First-principles data

Q: What does ωB97M-V/SMD//B3LYP-D4 give for OH⁻ attack on the germanium model cluster GeH(GeH₃)₂-H in water with cleavage of the Ge–H bond (4 further explicit waters, etchant at 1 mol/L, direct path with no adduct) (remark: this method missed its lab check; no saddle was found, so a constrained structure stands in for it)?
A: The electronic energy of the first transition state relative to the separated reactants (Ge-O forms and Ge-H breaks) is 72.9 kJ/mol.

Task: estimate the r2SCAN meta-GGA result for an In atom (bonded to 5 O; 3.54 Å from the defect) at an O vacancy (charge +2; the missing O was bonded to 4 In; nearest metals In at 2.3 Å, In at 2.3 Å, In at 2.5 Å, In at 3.0 Å and In at 3.2 Å) in amorphous In-Ga-O with In:Ga = 3:1 (remark: not checked against measurements; a learned potential made the glass; includes a lasting rearrangement of the glass; without the cell's charged background, about 0.2 eV higher per unit of positive charge; with the core hole its sign may differ).
Answer: initial-state In 1s binding-energy shift (relative to its element's mean in the defect-free film) 0.11 eV and initial-state In 1s binding-energy shift (relative to the same atom without the defect) -0.30 eV

Task: estimate the r2SCAN meta-GGA result for the Σ25 (430)[001] symmetric tilt grain boundary in fcc Ir.
Answer: radius of the largest interstitial hole, to the nearest nucleus 2.17 Å

Task: estimate the HSE06 hybrid DFT result for Ba on Zr's site in monoclinic ZrO2 [P21/c] (remark: the host's gap may be too narrow).
Answer: transition level above valence band (+1/0) 1.04 eV and transition level below conduction band (+1/0) 4.22 eV

Q: What does rev-vdW-DF2//r2SCAN+rVV10 give for the etch step *TaOF2 + *F → TaOF3(g) (the Ta is an adatom, and takes F from the terrace) on Ta(110) with 0.8 F/nm² on the terrace (1.23 nm² cell) (remark: not checked against measurements; its electronic state is in doubt)?
A: The reaction energy (to the separated products) is 3.24 eV, the reaction energy (to the adsorbed products, before desorption) is 0.38 eV and the desorption energy of the gaseous product is 2.86 eV.

Task: estimate the a mean-field microkinetic model on r2SCAN+rVV10//rev-vdW-DF2 (worse than guessing on published processes) result for thermal ALD of TaSi2 on Si-terminated TaSi2(10-12) from TaI5, then Si3H8 (doses: 10 Pa for 2 s then 100 Pa for 10 s, with 5 s purges) (remark: this model missed its lab check; growth from the precursor alone may be false; saturation is unsure, as dense layers rebuild the surface; no growth of TaSi2; that may be false, as this functional puts deposition too far uphill; the amount may depend on the film's assumed reach; the outcome rests on a by-product's vapour pressure, which is very unsure).
Answer: net Si growth per cycle (200 °C) 0.00 atoms/nm² and net Ta growth per cycle (200 °C) 0.00 atoms/nm²

Q: What does ωB97X-D3(BJ) give for gaseous Hf(OH)2⁻ (doublet, anion of: dihydroxohafnium)?
A: The zero-point energy is 0.629 eV and the highest harmonic wavenumber is 4054 cm-1.

Q: What does HISS give for a Mo vacancy near the interface of h-BN on monolayer MoS2 (3.1 Å into the monolayer MoS2 from interface 2, at a site bonded to 6 S, Fermi level at the VBM of monolayer MoS2, against bcc Mo) (remark: one site in one model; not converged with the cell's size; a broken-symmetry spin state; a hybrid's energy for a metal is a doubtful reference; not checked against measurements)?
A: The formation energy (charge +2) is 8.18 eV and the formation energy (charge 0) is 7.83 eV.

Q: What does r2SCAN+rVV10 with HSE06 band edges give for interstitial Ti in ZnTe [F-43m] (remark: a lower state may be missing; a further charge may be stable)?
A: The highest stable charge is 2 e and the lowest stable charge is 0.00 e.

Task: estimate the r2SCAN+rVV10 result for a perovskite SrTiO₃/CaTiO₃ (111) superlattice (3 and 1 cation planes in turn, stress-free, space group P1, pseudocubic axes a ≤ b ≤ c) (remark: not checked against measurements; functionals disagree on how polar it is; the cell is polar, so this may be a frozen ferroelectric's response; omits the quantum motion that keeps real SrTiO3 non-polar).
Answer: ionic polarization from formal charges 15.7 μC/cm²

Task: estimate the rev-vdW-DF2//r2SCAN+rVV10 result for the reaction NH2(surface) + 1/2 Cl2(g) → Cl(surface) + 1/2 N2(g) + H2(g) on restructured amorphous Si₃N₄ surface bearing NH₂ and NH following exchange of 2.6 NH₂ per nm² for chlorine (1.16 nm² cell) (remark: not checked against measurements; its edge-sharing tetrahedra may be unusually reactive; one patch of a glass that a learned potential made).
Answer: mean reaction energy (from zero up to this coverage) -0.44 eV

Task: estimate the rev-vdW-DF2 result for cleavage of chlorine from surface-bound SiClF₂, with SiF₂ and Cl both staying adsorbed, on tetragonal WSi₂(112) terminated by silicon (remark: this method missed its lab check; the saddle has no imaginary mode on a rigid slab; the surface itself rearranges).
Answer: activation barrier from the adsorbed reactant 0.19 eV